cubic magnesium fluoride (Fd-3m, No. 227) | r²SCAN+rVV10 | density 1.31 g/cm³ | energy above competing phases 285 meV/atom | cohesive energy 4.78 eV/atom; vs measured: MgF2 (P42/mnm): cohesive energy = 4.91 eV per atom (heats of formation); MgF2 (sellaite, P42/mnm): density = 3.15 g/cm³ (298 K)
TiNbMnFe (F-43m) | r2SCAN meta-GGA | density 7.75 g/cm³ | cohesive energy 4.83 eV/atom | states at Fermi level 0.258 per eV per atom
trigonal Ni<sub>3</sub>ZnGa<sub>2</sub> (P-3m1, No. 164) | r2SCAN meta-GGA | density 8.93 g/cm³ | energy above competing phases 11 meV/atom | cohesive energy 3.87 eV/atom | states at Fermi level 0.47 per eV per atom
rhombohedral Ga<sub>3</sub>P<sub>6</sub>N<sub>13</sub> (R3m, No. 160) | r2SCAN meta-GGA | density 3.80 g/cm³ | energy above competing phases -59 meV/atom | cohesive energy 4.68 eV/atom